Ge(100)-(2×1), with one OH and one H on each dimer, and every OH on the same side of the row, reaction O-H* + WF6 → O-WF5* + HF (first ligand exchange), 1.28 nm² cell by rev-vdW-DF2//r2SCAN+rVV10 (remark: r2SCAN+rVV10 missed its lab check on barriers) → activation barrier relative to the adsorbed state 0.74 eV, transition-state energy relative to the separated reactants 0.04 eV, ΔE‡_rev (adsorbed products) 1.24 eV, overall reaction barrier, maximum energy rise from any state to a subsequent state, including product desorption 0.74 eV
SiO2 (amorphous, Si-CH3 surface density 4.1/nm²), reaction Mo(CO)6 → Mo(CO)5* + CO, 1.45 nm² supercell by ωB97M-V//r2SCAN+rVV10 (remark: r2SCAN+rVV10 missed its lab check on barriers; may include the release of crowding strain; one patch of a glass that a learned potential made; the slab may have a lower form) → activation energy from the adsorbed state 1.24 eV, transition-state energy relative to the separated reactants 0.65 eV
H-terminated Si(100)-(2×1), one H per surface dimer atom, reaction Si-H* + RuCpEt(CO)2 → Si-RuEt(CO)2* + CpH (RuCpEt(CO)2 = dicarbonyl(cyclopentadienyl)(ethyl)ruthenium), 1.18 nm² supercell by ωB97M-V//r2SCAN+rVV10 (remark: r2SCAN+rVV10 missed its lab check on barriers) → activation energy from the adsorbed state 2.19 eV, transition-state energy relative to the separated reactants 1.57 eV
clean copper (111) surface, reaction MoCl5 → MoCl4* + Cl*, 0.88 nm² supercell by rev-vdW-DF2//r2SCAN+rVV10 (remark: r2SCAN+rVV10 missed its lab check on barriers) → activation energy from the adsorbed state 0.24 eV, transition-state energy relative to the separated reactants -2.39 eV
amorphous HfO2 network, reaction Hf-O + H2O → Hf-OH + H-O of one molecule with one Hf-O bond, for one 2.2 Å Hf–O linkage taken as typical, its attacked Hf having 6 bonds to O and its outgoing O bridging 4 Hf at 99°, 102° and 105° to the linkage by r2SCAN+rVV10 (remark: barely checked against measurements; a learned potential made the glass; other bonds change too; probably about 0.2 eV too low, to judge by coupled cluster on molecules; the search is unsure in glasses with a metal; includes the molecule's move from another atom, where it may react more easily; the attacked bond doesn't fully break; a higher saddle may lie on the way) → activation barrier ΔE‡ referenced to the molecule's most stable precursor state at the bond 3.01 eV
amorphous Si3N4 with surface densities of 4.3 NH2 and 4.3 NH per nm², reaction C6H4N3* + H2O → benzotriazole + OH* at a full inhibitor layer of benzotriazole (bound by benzotriazole + NH2* → C6H4N3* + NH3; 3.4 per nm²), 1.16 nm² supercell by HSE06-D3(BJ)//r2SCAN+rVV10 (remark: r2SCAN+rVV10 missed its lab check on layers' densities and losses; its edge-sharing tetrahedra may be unusually reactive; one patch of a glass that a learned potential made; the saddle covers only part of the step; the slab has a lower form; the top comes before the co-reactant splits) → activation energy from the adsorbed state 1.82 eV, transition-state energy relative to the separated reactants 1.26 eV
adsorbate-free Ir(111), reaction Et* + H* → C2H6 (ligand's removal by adsorbed hydrogen; following C2H6 → Et* + H*), 1.02 nm² surface cell by r2SCAN+rVV10 (remark: not checked against measurements) → forward reaction barrier, E_a,fwd 0.67 eV, ΔE‡_rev (adsorbed products) 0.55 eV
clean Si(001)-2×1, strained by −3.0% in its plane, with its top layer of Sb, reaction 2 Sb (top layer) → Sb2(g) + a dimer vacancy (desorption of a group V dimer) at the two atoms of one dimer (bare Sb and bare Sb), 2.22 nm² surface cell by r2SCAN+rVV10 (remark: not checked against measurements; for the first to leave a perfect terrace) → forward reaction barrier, E_a,fwd 3.01 eV, ΔE‡_rev (adsorbed products) 0.19 eV, overall reaction barrier, maximum energy rise from any state to a subsequent state, including product desorption 3.66 eV
4H-polytype SiC, (000-1) surface with bilayer steps, remaining dangling bonds terminated by H, reaction SiH3* + H* → SiH2* + H2(g) (elimination from an adsorbed fragment; the group's H leaves with the other site's H) at two neighbouring atoms of a step's edge (Si-SiH3 and Si-H), 2.62 nm² surface cell by rev-vdW-DF2//r2SCAN+rVV10 (remark: not checked against measurements) → forward reaction barrier, E_a,fwd 2.99 eV, ΔE‡_rev (adsorbed products) 1.70 eV
amorphous WO3 with 4.1 OH per nm² (a model of tungsten's native oxide), reaction OH* + EtOH → OEt* + H2O (EtOH = ethanol), 1.46 nm² cell by ωB97M-V//r2SCAN+rVV10 (remark: r2SCAN+rVV10 missed its lab check on barriers; one patch of a glass that a learned potential made) → activation energy from the adsorbed state 1.41 eV, transition-state energy relative to the separated reactants 0.53 eV
hydrogen-passivated (2×1) reconstruction of the silicon (001) surface, outside the reaction site, reaction PH3(g) → PH2* + H* (dissociative adsorption; PH2 goes to the Si atom and H to the Ge atom) at the two atoms of one dimer (bare Si and bare Ge), 2.36 nm² surface cell by ωB97M-V//r2SCAN+rVV10 (remark: r2SCAN+rVV10 missed its lab check on barriers) → activation barrier relative to the adsorbed state 0.99 eV, transition-state energy relative to the separated reactants -0.17 eV, backward reaction barrier 2.04 eV
fluorinated β-Ga2O3(010), with 11.6 F per nm², ligand transfer F* + AlCl(CH3)2 → CH3* + AlFCl(CH3), which hands CH3 to a top Ga atom (originally bonded to 3 F and 2 O; already with 1 CH3 in place of as many F), 1.37 nm² cell by ωB97M-V//r2SCAN+rVV10 (remark: r2SCAN+rVV10 missed its lab check on barriers; a higher saddle may lie on the way; a lower path may exist; the barrier may be largely the molecule's release from another site; the surface is metastable, as it has a lower form) → activation barrier relative to the adsorbed state 1.95 eV, transition-state energy relative to the separated reactants -0.20 eV, barrier for the reverse step, starting from the adsorbed products 0.61 eV
clean TiN(100), reaction Si(nPr)(OMe)3 → C6H15O3Si* + H* (by C-H scission, with the H going to the surface's N; Si(nPr)(OMe)3 = trimethoxy(propyl)silane), 1.16 nm² supercell by rev-vdW-DF2//r2SCAN+rVV10 (remark: r2SCAN+rVV10 missed its lab check on barriers; crowded by its periodic images) → activation energy from the adsorbed state 1.44 eV, transition-state energy relative to the separated reactants -0.49 eV
hydroxylated monoclinic ZrO2(-111), with 4.5 bridging OH per nm², reaction O-H* + SiH(NMe2)3 → O-SiH(NMe2)2* + HNMe2 (first ligand exchange), 1.33 nm² cell by RPBE//r2SCAN+rVV10 (remark: r2SCAN+rVV10 missed its lab check on barriers; a more strongly bound state lies off this path) → activation barrier relative to the adsorbed state 1.00 eV
clean GaN(0001) with N adatoms, reaction 2 N (adatoms) → N2(g) (desorption of a group V dimer) at two adatoms in neighbouring hollows (bare N and bare N), not counting the cost of moving one adatom there from the 2×2 pattern, 1.05 nm² cell by RPBE//r2SCAN+rVV10 (remark: not checked against measurements; a spin crossing wasn't calculated; its electronic state is in doubt) → forward reaction barrier, E_a,fwd 2.35 eV
otherwise adsorbate-free GaP(001) in the 2×4 mixed-dimer structure, reaction H* + H* → H2(g) (recombinative desorption) at the two atoms of one dimer (Ga-H and P-H), 2.36 nm² surface cell by HSE06-D3(BJ)//r2SCAN+rVV10 (remark: r2SCAN+rVV10 missed its lab check on barriers; a higher saddle may lie on the way; the surface rearranged as it relaxed) → forward reaction barrier, E_a,fwd 1.44 eV, ΔE‡_rev (adsorbed products) 0.90 eV
AlN(10-10), with one OH on each top Al and one H on each top N, etch step *Al + *OH + HF(g) → *Al-F + H2O(g) (HF turning OH into H2O), 0.93 nm² cell by HSE06-D3(BJ)//r2SCAN+rVV10 (remark: not checked against measurements; the surface is metastable, as it has a lower form) → activation barrier relative to the adsorbed reactants 0.37 eV, transition-state energy relative to the separated reactants -0.36 eV, ΔE‡_rev (adsorbed products → TS) 0.36 eV, effective barrier (largest energy rise from an earlier to a later state along the pathway, including desorption) 0.37 eV
BPSG (Si28B6P4O75 model, Si:B:P = 14:3:2), reaction B-O + NH3 → B-NH2 + H-O of one molecule with one B-O bond, for the bond that gave the lowest TS in the search by r2SCAN+rVV10 (remark: barely checked against measurements; the glass is a bond-switching model; probably about 0.2 eV too low, to judge by coupled cluster on molecules) → activation barrier ΔE‡ referenced to the molecule's most stable precursor state at the bond 1.01 eV
amorphous TiO2 with 4.1×10¹⁴ OH/cm², reaction C4H12NSi* + H2O → C4H13NOSi + H* at a full inhibitor layer of bis(dimethylamino)dimethylsilane (bound by SiMe2(NMe2)2 + H* → SiC4H12N* + C2H7N; 2.0 per nm²), 1.46 nm² supercell by optB88-vdW//r2SCAN+rVV10 (remark: r2SCAN+rVV10 missed its lab check on layers' densities and losses; one patch of a glass that a learned potential made) → activation energy from the adsorbed state 1.07 eV, transition-state energy relative to the separated reactants 0.40 eV, final-state energy with products adsorbed, relative to reactants at infinite separation -0.35 eV, ΔE, separated reactants → separated products 1.24 eV, energy cost of desorbing the volatile by-product 1.59 eV
clean Si(001)-2×1, with one Sn atom just under the site, reaction AsH3(g) → AsH2* + H* (dissociative adsorption) at the two atoms of one dimer (bare Si and bare Si), 2.36 nm² cell by RPBE//r2SCAN+rVV10 (remark: r2SCAN+rVV10 missed its lab check on barriers; the adsorbed state is at another site) → activation barrier relative to the adsorbed state 0.55 eV
clean tungsten (110) surface, reaction Hf(MeCp)2Me2 → HfC13H15* + H* + H* + CH3* (in which further bonds part too; Hf(MeCp)2Me2 = dimethylbis(methylcyclopentadienyl)hafnium), 1.13 nm² supercell by optB88-vdW//r2SCAN+rVV10 (remark: r2SCAN+rVV10 missed its lab check on barriers; a higher saddle may lie on the way; crowded by its periodic images; other bonds change too; the adsorbed molecule has a nearly broken bond) → activation energy from the adsorbed state 0.24 eV
Cu2O(100) with 5.6 bridging OH/nm² (model of native copper oxide), reaction HfCp2Cl2 → Hf(C5H5)2Cl* + Cl* (HfCp2Cl2 = dichlorobis(cyclopentadienyl)hafnium), 1.43 nm² supercell by optB88-vdW//r2SCAN+rVV10 (remark: r2SCAN+rVV10 missed its lab check on barriers) → activation energy from the adsorbed state 0.33 eV, transition-state energy relative to the separated reactants -0.86 eV
α-AlF3(01-12) decorated with a single added AlF3 unit, ligand transfer F* + SiCl(CH3)3 → Cl* + SiF(CH3)3, which hands Cl to the added Al atom (originally bonded to 5 F), 1.92 nm² surface cell by RPBE//r2SCAN+rVV10 (remark: r2SCAN+rVV10 missed its lab check on barriers; the barrier may be largely the molecule's release from another site) → activation barrier relative to the adsorbed state 1.22 eV, transition-state energy relative to the separated reactants 1.26 eV, barrier for the reverse step, starting from the adsorbed products 0.90 eV, overall activation energy with desorption included, taken as the largest climb from any state to a later one 1.26 eV
amorphous CaMgSi2O6, reaction Ca-O + H2O → Ca-OH + H-O of one molecule with one Ca-O bond, at the bond with the lowest transition state found by r2SCAN+rVV10 (remark: barely checked against measurements; a learned potential made the glass; probably about 0.2 eV too low, to judge by coupled cluster on molecules; the search is unsure in glasses with a metal; the molecule may have easier ways to react) → activation barrier ΔE‡ referenced to the molecule's most stable precursor state at the bond 0.26 eV
fluorinated wurtzite ZnO (10-10) surface with an F coverage of 11.9 nm⁻², ligand transfer F* + Hacac → acac* + HF, which hands acac to a top Zn atom (originally bonded to 4 F and 1 O), 1.34 nm² surface cell by ωB97M-V//r2SCAN+rVV10 (remark: r2SCAN+rVV10 missed its lab check on barriers; a higher saddle may lie on the way; the surface is metastable, as it has a lower form) → activation barrier relative to the adsorbed state 0.58 eV, transition-state energy relative to the separated reactants -0.65 eV, barrier for the reverse step, starting from the adsorbed products 0.04 eV, overall activation energy with desorption included, taken as the largest climb from any state to a later one 0.68 eV
HfF4(100), ligand transfer F* + Si(CH3)4 → CH3* + SiF(CH3)3, which hands CH3 to a top Hf atom (originally bonded to 6 F), 1.52 nm² cell by r2SCAN+rVV10 (remark: this method missed its lab check on barriers) → activation barrier relative to the adsorbed state 1.42 eV, transition-state energy relative to the separated reactants 0.83 eV, barrier for the reverse step, starting from the adsorbed products 1.19 eV, overall activation energy with desorption included, taken as the largest climb from any state to a later one 1.42 eV